Simulation summary

HfWO5 [C2], neutral O vacancy (next to 2 W), 28-atom cell, from the pure elements / DFT-LDA (remark: doubtful: it includes the strain energy of another functional's geometry) / formation energy 6.54 eV
Sn₃ZrO₈ [Immm], neutral V(O) (site 3 of 3), 24-site supercell, all Δμ = 0 relative to the elemental phases / MS2 (remark: doubtful: it includes the strain energy of another functional's geometry) / formation energy 4.59 eV
Zn₆S₄SeTe [P3m1], neutral V(S) (site 2 of 4), 36-site supercell, all Δμ = 0 relative to the elemental phases / DFT (PBEsol) / formation energy 3.75 eV
1T-PtSSe, neutral S(Se), 27-site supercell, all Δμ = 0 relative to the elemental phases / PET-MAD-S 1.6 (machine-learned potential) (remark: doubtful: it includes the strain energy of another functional's geometry) / formation energy -0.13 eV